First-principles data

1. amorphous In-Ga oxide (In:Ga = 2:1), O atom (bonded to 3 In and 1 Ga at 1.95 to 2.30 Å), defect-free, quenched sample 4: HSE06 on r2SCAN geometries (remark: such values missed their lab check; a learned potential made the glass) C_Q (e²qQ/h) of ¹⁷O 2.86 MHz